RbRhAs [P4/nmm] | phonons alone in r2SCAN, at 300 K | r2SCAN electron mean free path at room temperature: 10.7 nm
La2SiI [P63/mmc] | phonons alone in r2SCAN, at 300 K | r2SCAN electron mean free path at room temperature: 6.4 nm
NaPtP [P213] | phonons alone in r2SCAN, at 300 K | r2SCAN electron mean free path at room temperature: 8.0 nm
L12 ZrAl3 [Pm-3m] | phonons alone in r2SCAN, at 300 K | r2SCAN electron mean free path at room temperature: 10.3 nm
LaMg2Ga2 [I4/mmm] | phonons alone in r2SCAN, at 300 K | r2SCAN electron mean free path at room temperature: 11.6 nm
ScTiAl6 [P4/mmm] | phonons alone in r2SCAN, at 300 K | r2SCAN electron mean free path at room temperature: 15.0 nm
MgCu2Si2 [I4/mmm] | phonons alone in r2SCAN, at 300 K | r2SCAN electron mean free path at room temperature: 12.0 nm
LiZn2Al [P-6m2] | phonons alone in r2SCAN, at 300 K | r2SCAN electron mean free path at room temperature: 9.3 nm
Y2PI2 [P-3m1] | phonons alone in r2SCAN, at 300 K | r2SCAN electron mean free path at room temperature: 9.2 nm
CaW2Al4 [I4/mmm] | phonons alone in r2SCAN, at 300 K | r2SCAN electron mean free path at room temperature: 8.4 nm
NaMg2PdPt2 [P4/mmm] | phonons alone in r2SCAN, at 300 K | r2SCAN electron mean free path at room temperature: 30.6 nm
NbSiP [P4/nmm] | phonons alone in r2SCAN, at 300 K | r2SCAN electron mean free path at room temperature: 8.5 nm